Within PBEsol ΔSCF on r²SCAN+rVV10 geometries, a V atom (in C6H14O3V; bonded to 3 O, and to O of the surface) of the adsorbed product of the step O-H* + VO(OiPr)3 → O-VO(OiPr)2* + iPrOH on hydroxylated α-Al$_{2}$O$_{3}$ (0001) facet with bridge-bonded OH at a surface concentration of 15.3/nm² (coverage 0.73 per nm²) (remark: its lab check passed, but had no case like this; its calibration, in a metal, may not carry over; the product may have lower forms; less sure, as electrons probably drifted into a level that the hole pulls down; less sure for a transition metal in a compound) is found to have a BE(V 2p3/2) relative to E$_{vac}$ of the surface prior to adsorption (single-line experimental calibration) of 520.71 eV.